reaction Ti(C6H6)2* → Ti(cyclo[CCHCHCHCHCH])(C6H6)* + H* on Al-terminated γ-TiAl(110) | rev-vdW-DF2 (remark: this method missed its lab check; the barrier may be too low, as DFT didn't follow the whole path) | energy barrier for the surface reaction from the adsorbed initial state 0.73 eV | saddle-point energy with respect to the gaseous reactant 0.00 eV
the reaction CH3CO* → CH3* + CO* on Ir(111) | rev-vdW-DF2 (remark: this method missed its lab check) | energy barrier for the surface reaction from the adsorbed initial state 1.35 eV
reaction Ru(C2H4)Cp(CO)2* → RuCp(CO)2* + C2H4* on Ru(10-11) | optB88-vdW//rev-vdW-DF2 (remark: the same calculation in rev-vdW-DF2 missed its lab check; a ligand is bound by another atom than usual; DFT didn't follow the whole path) | energy barrier for the surface reaction from the adsorbed initial state 0.69 eV
H loss from adsorbed cyclo[C(CH<sub>2</sub>)CCHCHCH] to give adsorbed cyclo[C(CH<sub>2</sub>)CCCHCH] and adsorbed H on Sc/Si-terminated ScSi(010) (axes ordered c < a < b) | r2SCAN+rVV10//rev-vdW-DF2 (remark: the same calculation in rev-vdW-DF2 missed its lab check) | energy barrier for the surface reaction from the adsorbed initial state 1.51 eV
*MoO<sub>2</sub>(NH)Br → *MoO<sub>2</sub>(HBr)N on β-Mo<sub>2</sub>N(001) (Mo/N termination) | r2SCAN+rVV10//rev-vdW-DF2 (remark: the same calculation in rev-vdW-DF2 missed its lab check; the program warned about an electronic state; a reactant or product has no intact minimum) | energy barrier for the surface reaction from the adsorbed initial state 2.59 eV
CH<sub>3</sub>CH<sub>2</sub>CH<sub>3</sub>* → CH<sub>3</sub>CH<sub>2</sub>CH<sub>2</sub>* + H* on Cu(111) | r2SCAN+rVV10//rev-vdW-DF2 (remark: the same calculation in rev-vdW-DF2 missed its lab check) | energy barrier for the surface reaction from the adsorbed initial state 1.42 eV | saddle-point energy with respect to the gaseous reactant 1.02 eV
the reaction Sc(CH3CH(CH2)CH3)I2* → Sc(CH3C(CH2)CH3)I2* + H* on Al/Sc-terminated Al3Sc(111) | r2SCAN+rVV10//rev-vdW-DF2 (remark: the same calculation in rev-vdW-DF2 missed its lab check; the barrier may be too low, as DFT didn't follow the whole path) | energy barrier for the surface reaction from the adsorbed initial state 0.68 eV
the reaction SiH2Br* → SiH2* + Br* on Si-terminated tetragonal WSi2(112) | r2SCAN+rVV10//rev-vdW-DF2 (remark: the same calculation in rev-vdW-DF2 missed its lab check) | energy barrier for the surface reaction from the adsorbed initial state 0.46 eV
BH* → B* + H* on W(110) | optB88-vdW//rev-vdW-DF2 (remark: the same calculation in rev-vdW-DF2 missed its lab check) | energy barrier for the surface reaction from the adsorbed initial state 0.62 eV
the reaction CH3C(C)CH2* → CH2C(C)CH2* + H* on Al-terminated Al3Ta(110) | r2SCAN+rVV10//rev-vdW-DF2 (remark: the same calculation in rev-vdW-DF2 missed its lab check) | energy barrier for the surface reaction from the adsorbed initial state 1.50 eV
CH<sub>2</sub>CNCH<sub>2</sub>* → CH<sub>2</sub>CN* + CH<sub>2</sub>* on Si-terminated IrSi(011) (b < a < c) | rev-vdW-DF2 (remark: this method missed its lab check) | energy barrier for the surface reaction from the adsorbed initial state 0.91 eV
Ta(CH<sub>3</sub>O)<sub>2</sub>N* → Ta(CH<sub>3</sub>O)<sub>2</sub>* + N* on ε-TaN(10-11) (N-terminated) | r2SCAN+rVV10//rev-vdW-DF2 (remark: the same calculation in rev-vdW-DF2 missed its lab check) | energy barrier for the surface reaction from the adsorbed initial state 1.63 eV
CH<sub>2</sub>OH(ads) → HCHO(ads) + H(ads) on Si-terminated tetragonal MoSi<sub>2</sub>(112) | RPBE//rev-vdW-DF2 | energy barrier for the surface reaction from the adsorbed initial state 1.26 eV
*CH<sub>3</sub>CCHC → *CH<sub>2</sub>CCHC + *H on the Co/Si-terminated CoSi<sub>2</sub>(110) facet | r2SCAN+rVV10//rev-vdW-DF2 (remark: the same calculation in rev-vdW-DF2 missed its lab check) | energy barrier for the surface reaction from the adsorbed initial state 0.39 eV
reaction Ru(tmm)* → Ru(CH2C(CH)CH2)* + H* on Al-terminated RuAl(100), tmm: trimethylenemethane | optB88-vdW//rev-vdW-DF2 (remark: the same calculation in rev-vdW-DF2 missed its lab check; the barrier may be too low, as DFT didn't follow the whole path) | energy barrier for the surface reaction from the adsorbed initial state 1.74 eV
reaction Al(N(CH3)2)2(acac)* → Al(N(CH3)2)(acac)* + N(CH3)2* on Al-terminated θ-CuAl2(001), acac: acetylacetonate | rev-vdW-DF2 (remark: this method missed its lab check) | energy barrier for the surface reaction from the adsorbed initial state 1.09 eV | saddle-point energy with respect to the gaseous reactant -1.63 eV